Calculated properties

When Hg7Ag2 in P-31m is calculated with BEEF-vdW (remark: doubtful: it relaxed to a cell whose proportions differ from the given one's by over 8%), the formation energy is 0.2 eV per atom.

We ran PBEsol on MgHf2Ni4Al in P-31m and found that its formation energy is -0.5 eV per atom.

When Mg3TaAu4 in P4/mmm is calculated with OFR2, the formation energy is -0.4 eV per atom.

We ran PBEsol on CuHgTlTe3 in Cm and found that its formation energy is -0.1 eV per atom.